First-principles data

TiNiGe [P-6m2]
functional: r2SCAN
bulk elastic modulus: 167 GPa

ScAgZnAl [No. 216], lattice parameters set to ScCuZnAl values
functional: HSE12
bulk elastic modulus: 142 GPa